[r²SCAN] tetragonal Al2Fe5Ge (space group I4/mmm, #139): largest site-resolved magnetic moment = 2.66 μB, magnetization = 0.00 T, abs((N_↑ − N_↓)/(N_↑ + N_↓)) at E_F = 0.00 %, energy advantage of parallel spin alignment over the best alternative arrangement = -32 meV per magnetic atom
[learned potential, on a structure that it relaxed and DFT didn't] orthorhombic GeTe4Ti (space group Cmc21, #36), (010)-oriented surface, slab: large: ΔE_H* (MLFF energy and relaxation, not DFT-relaxed) = 1.05 eV
[r²SCAN] tetragonal Ru3Si2Ti (space group P4/mmm, #123): E_f = -0.74 eV per atom
[r²SCAN] tetragonal Cu3RuSc4 (space group P4/mmm, #123): crystal elongation from the Wulff construction = 1, Wulff shape flatness = 1.104, Wulff-shape surface energy Σγ_hkl A_hkl/ΣA_hkl = 1.58 J m⁻², energy of formation for a particle 5 nanometres in size = -0.169 eV per atom, Wulff crystal sphericity = 0.95
[HSE] K4TeO5 (space group I4): E_f = -1.44 eV per atom
[r²SCAN, of the electrons alone, at long wavelengths] La3InO6 (space group Cmc21): refractive index anisotropy (Δn) = 0.060, real part of the refractive index = 2.051
[r²SCAN+rVV10] tetragonal BiCdCs (space group P4/nmm, #129): E_f = -0.45 eV per atom
[r²SCAN] Nd3Ag4Sn4 (space group Immm): shear modulus = 43 GPa, E-modulus = 108 GPa
[HSE] orthorhombic NaO4ScTi (space group Pmc21, #26): theoretical band gap = 4.26 eV
[r²SCAN] monoclinic Ge4InNi2Th4 (space group C2/m, #12): density = 10.02 g cm⁻³, energy relative to the most stable decomposition products = 83 meV atom⁻¹, cohesive energy (E_coh) = 5.35 eV per atom, density of states at the Fermi level = 0.61 per eV per atom
[r²SCAN with the RPA's correction] NiAs-type PtSb, neutral Pt vacancy: V_Pt formation energy (RPA-corrected) = 0.80 eV
[r²SCAN+rVV10] orthorhombic PbS2Sn (space group Pmc21, #26): E_f = -0.60 eV per atom
[r²SCAN] Co32NiB31 (space group Pm), no spin: E_f = -0.23 eV per atom
[r²SCAN+rVV10] N2S3O (space group Cc), (021) surface: surface energy σ = 0.19 J m⁻²
[r²SCAN] cubic Al2CuS4 (space group Fd-3m, #227): bulk elastic modulus = 94 GPa
[GGA-PBEsol] Ba2O(SeO4) (space group P21/c): magnetic moment = 0.00 μB per atom